GeSiCSn in P6<sub>3</sub>mc, hexagonal | PBEsol | DOS within ~0.4 eV of E<sub>F</sub>: 0.092 states/eV per atom
IrNiGeSi (010) surface in Pmc2<sub>1</sub>, orthorhombic, 11.8 Å thick film | r2SCAN (remark: doubtful: it includes the strain energy of another functional's geometry) | surface energy: 2.59 J m-2